DFT results

crystal	system	method	remark	energy of the initial state relative to the neutral dangling bond alone, H2 in the gas and an electron at the conduction edge of Si [eV]
near-interface Si DB (back bonds to 2 Si + 1 O) in HfO$_{2}$/SiO$_{2}$/Si(001) model 2	0.5 Å into the Si from interface 1, the upper (001) face of Si against SiO2, total charge -1, reaction: Si-H + H in a bond of the channel → bare Si + H2	HSE06	one path at one site in one model; the bonds that change differ from those named; an end point may not be fully relaxed; the reactants have a lower arrangement; this method missed its lab check	-0.12